{"formula": "amorphous InGaZnO4 cooled from the melt at 3 K/ps", "case": "O atom (bonded to 2 In and 1 Ga; 3.17 Å from the defect) at an O vacancy holding one H (charge -1; as H on metal; the missing O was bonded to 2 In and 1 Zn; nearest metals In at 1.8 Å, In at 1.8 Å, Zn at 2.0 Å, Ga at 3.0 Å and Ga at 3.4 Å)", "xc": "LAK on r2SCAN geometries", "remark": "such values missed their lab check; a learned potential made the glass; metals trap two of the electrons, and in HSE06 such forms are almost never as stable as charge +1", "quadrupole coupling C_Q of ¹⁷O [MHz]": 4.02}